Calculated properties

When a freestanding HfO2 membrane with (110) faces and 6 cation layers, derived from the tetragonal P42/nmc polymorph (indices referred to a 3.6 × 3.6 × 5.2 Å cell, in-plane lattice parameters optimized, as-cut areas used, clean surfaces, symmetry-constrained) is calculated with HSE06 on r2SCAN+rVV10 geometries (remark: not checked against measurements; keeps its phase only while its symmetry is held), the surface formation energy (mean of both faces) is 1.77 J/m^2, the excess energy over the monoclinic bulk crystal (space group P21/c) is 634.6 meV per cation and the absolute electrostatic potential energy difference between the vacuum regions on either side of the slab is 0.00 eV.
When a freestanding ZrO2 membrane with (101) faces and 5 cation layers, derived from the tetragonal P42/nmc polymorph (clean slab, indexed to a 3.6 × 3.6 × 5.2 Å bulk cell) is calculated with r2SCAN+rVV10 (remark: not checked against measurements), the surface formation energy (mean of both faces) is 1.46 J/m^2, the excess energy over the monoclinic bulk crystal (space group P21/c) is 475.5 meV per cation, the E(parent bulk) − E(monoclinic P21/c bulk) is 60.9 meV per cation and the absolute electrostatic potential energy difference between the vacuum regions on either side of the slab is 0.00 eV.
We ran r2SCAN on r2SCAN+rVV10 geometries on an unsupported 8-cation-layer Hf0.5Zr0.5O2 (110) slab cleaved from the monoclinic P21/c phase (alternately stacked Hf and Zr planes, NH replacing O at a coverage of 3 per 38 Å² cell on each face) (remark: not checked against measurements) and found that its surface formation energy (mean of both faces, relative to the crystal and free NH3 and H2O at 0 K) is 3.01 J/m^2, its E − E_ref (ref.: bulk monoclinic P21/c with isolated NH3 and H2O at 0 K) is 897.3 meV per cation, its E(parent bulk) − E(monoclinic P21/c bulk) is 0.3 meV per cation and its ΔE_rxn of the bare slab with NH3, evolving H2O, per O exchanged for NH (negative if exothermic) is 1.140 eV.